When Na2YScSe4 (space group P2/m, monoclinic) is calculated with HSE, the volume is 24 A^3/atom. When InGa6P7 (space group Imm2, orthorhombic) ((001)-plane biaxial strain: +0.8%) is calculated with r²SCAN, the calculated direct gap Eg,dir is 1.776 eV.